rev-vdW-DF2 run on C14 TiZn2 in P63/mmc, No. 194 (remark: not checked against measurements) finished: harmonic enthalpy of formation at 298 K = -0.194 eV/atom